DFT results

Within r²SCAN, CaMg2Al2N4 (Cm) (remark: signs depend on the cell's orientation) is found to have a piezoelectric coefficient e31 of 0.42 C/m², a piezoelectric coefficient e32 of -0.45 C/m², a piezoelectric coefficient e33 of -0.58 C/m² and a piezoelectric coefficient e35 of -0.64 C/m².
Ag2ScInO4 (P-3m1, no. 164) (at a temperature of 300 K) was studied in r²SCAN, where its frequency at which the normalised accumulated lattice thermal conductivity reaches 50% equals 80 1/cm and its frequency at which the normalised accumulated lattice thermal conductivity reaches 90% equals 208 1/cm.
Within r2SCAN+rVV10 and r2SCAN, ordered Mg0.5Cd0.5SnP2 (I-4, no. 82) is found to have a peak electromechanical coupling k² of the shear thickness mode of 0.4 %, a maximum clamped-film piezoelectric constant e_31,f of 0.13 C/m² and a (e_31,f²/ε)_max of 0.2 GPa.
Within r2SCAN+U, MnBO3 (C2/c, no. 15) (at a temperature of 300 K) is found to have a κ_lat (a axis) of 12 W/(m·K), a κ_L along b of 21 W/(m·K) and a lattice thermal conductivity κ_l in the c direction of 8.6 W/(m·K).
Within r2SCAN+rVV10, 3R-MoSe2 (at a temperature of 600 K) is found to have a median group velocity of heat-carrying phonons along the direction of highest thermal conductivity of 2.6 km/s and a median lifetime of heat-carrying phonons along the direction of highest thermal conductivity of 14 ps.
Mn5SnO12 (C2/m) was studied in r2SCAN+U+rVV10, where its rms displacement u_rms of Mn along [100] at T = 298 K equals 0.054 Å, its root mean square displacement (RMSD) of Mn along the crystallographic b axis at 298 K equals 0.054 Å, its rms displacement of Mn along c at 298 K equals 0.087 Å, its rms displacement u_rms of Sn along [100] at T = 298 K equals 0.054 Å, its root mean square displacement (RMSD) of Sn along the crystallographic b axis at 298 K equals 0.053 Å and its rms displacement of Sn along c at 298 K equals 0.142 Å.
Within r²SCAN, BiRuO4 (C2/c, no. 15) (remark: without LO-TO splitting) is found to have a highest optical phonon frequency at Γ of 748 1/cm.
Ba2InSbO (P21/m, no. 11) was studied in r2SCAN+rVV10, where its per-axis rms displacement of Ba atoms from equilibrium at 0 K equals 0.041 Å, its per-axis rms displacement of In atoms from equilibrium at 0 K equals 0.042 Å, its per-axis rms displacement of Sb atoms from equilibrium at 0 K equals 0.042 Å and its per-axis rms displacement of O atoms from equilibrium at 0 K equals 0.064 Å.
Within r2SCAN+rVV10, K2PdCl4 (P4/mmm, no. 123) (at a temperature of 300 K) is found to have a cubic force at classical thermal amplitudes (% of harmonic) of 24, a % of heat-carrying phonon scattering from 4ph processes of 13 and a coherence contribution to lattice thermal conductivity in percent of 12.
Holes in Bi3O2S3 (I4/mmm, no. 139) was studied in HSE06+SOC, where its Seebeck coefficient (1e+18 cm⁻³ doping, 600 K) equals -203 uV/K, its Seebeck coefficient (1e+19 cm⁻³ doping, 600 K) equals 221 uV/K, its Seebeck coefficient (1e+20 cm⁻³ doping, 600 K) equals 288 uV/K and its Seebeck coefficient (1e+21 cm⁻³ doping, 600 K) equals 113 uV/K.
Holes in Li3BP2O8 (P-1, no. 2) was studied in r2SCAN+SOC (remark: The holes are so heavy that they may hop rather than move in bands, which the calculation assumes), where its Seebeck coefficient (1e+18 cm⁻³ doping, 900 K) equals 836 uV/K, its Seebeck coefficient (1e+19 cm⁻³ doping, 900 K) equals 638 uV/K, its Seebeck coefficient (1e+20 cm⁻³ doping, 900 K) equals 440 uV/K and its Seebeck coefficient (1e+21 cm⁻³ doping, 900 K) equals 241 uV/K.
Mn3WO6 (R-3, no. 148) (at a temperature of 300 K) was studied in r2SCAN+U, where its lattice thermal conductivity κ_L equals 2.0 W/(m·K), its lattice contribution to thermal conductivity in the isotopically pure limit equals 2.0 W/(m·K), its phonon thermal conductivity for a grain size of 100 nm equals 1.8 W/(m·K), its lattice thermal diffusivity equals 0.73 mm²/s, its isochoric heat capacity per unit volume equals 2.78 MJ/(m³ K) and its C_v-weighted anharmonic phonon linewidth as % of frequency equals 6.0.
Within r²SCAN, Sr2BiSbO6 (C2/m, no. 12) is found to have a static relative permittivity of 28.
BiCdS2Br (C2/m) was studied in r²SCAN, where its highest polar longitudinal optical phonon frequency equals 307 1/cm.
Within r²SCAN, CuHg2GaS4 (I-4, no. 82) (at a temperature of 300 K) is found to have a frequency at 50% cumulative lattice thermal conductivity for 100 nm grains of 36 1/cm and a frequency at 90% cumulative lattice thermal conductivity for 100 nm grains of 105 1/cm.
Within r2SCAN+U, Fe4OF6 (P42/nmc, no. 137) is found to have an averaged Fe self-IFC of 155 N/m, an averaged O self-IFC of 185 N/m and an averaged F self-IFC of 100 N/m.
CaSe2O5 (Pbcn) was studied in r²SCAN, where its averaged Ca self-IFC equals 139 N/m, its averaged Se self-IFC equals 533 N/m and its averaged O self-IFC equals 227 N/m.
Gd(SO4)Cl (P21/c) (at 300 K) was studied in r²SCAN, where its frequency at which the normalised accumulated lattice thermal conductivity reaches 50% equals 50 1/cm and its frequency at which the normalised accumulated lattice thermal conductivity reaches 90% equals 190 1/cm.
Within r2SCAN+U, MgCoTeO6 (P-31c) is found to have an atomic volume of 11 Å3/atom.
Ag2SiS3 (Cc, no. 9) was studied in r²SCAN, where its stiffness coefficient c44 equals 14.1 GPa, its stiffness coefficient c55 equals 12.0 GPa, its stiffness coefficient c66 equals 9.7 GPa, its stiffness coefficient c15 equals 7.5 GPa, its stiffness coefficient c25 equals -6.6 GPa and its stiffness coefficient c35 equals -1.5 GPa.
Within PBEsol+SOC, ThPd2Ge2 (I4/mmm, no. 139) is found to have a superconducting critical temperature T_c at μ* = 0.10 of 1.2 K and a superconducting critical temperature T_c at μ* = 0.16 of 0.34 K.
C40 TaSi2 (P6422, no. 181) was studied in PBEsol+SOC, where its relative increase in electrical resistivity with temperature at 300 K equals 0.40 % per K, its 77 K resistivity equals 3.7 μΩ cm, its resistivity of a 8 nm nanowire along the most favorable of the three axes at 300 K equals 36 μΩ cm, its current-weighted average electron MFP ⟨ℓ⟩ at 300 K equals 7.7 nm, its τ_Drude (300 K) equals 12 fs and its electron thermal conductivity k_e at 300 K (WF law) equals 22 W/(m·K).
CoGa2TiO6 (R3, no. 146) was studied in r2SCAN+U, where its averaged Co self-IFC equals 190 N/m, its averaged Ga self-IFC equals 255 N/m, its averaged Ti self-IFC equals 360 N/m and its averaged O self-IFC equals 219 N/m.
Within HSE06, the S 2p3/2 core level of 2H-SnS2 (P-3m1, no. 164) is found to have a VBM-referenced binding energy (BE) of 159.71 eV.